First-principles data

crystal & symmetry & case & theory & remark & highest-frequency Γ mode without LO–TO splitting [cm-1] \\
\hline
Y6C3Se2S & C2/m & +1.5% biaxial strain in the (001) plane & r²SCAN & without LO-TO splitting & 446 \\
Hg3Mg5S5Se3 & P3m1, trigonal & - & PET-MAD-S 1.6 (machine-learned potential) & without LO-TO splitting & 381 \\
Cd2STe & Pmn21, orthorhombic & at 1 GPa & PET-OMAD-S (machine-learned potential) & without LO-TO splitting & 278 \\
Si5GeSn4 & I-4m2, tetragonal & at 8 GPa & r²SCAN & without LO-TO splitting & 404 \\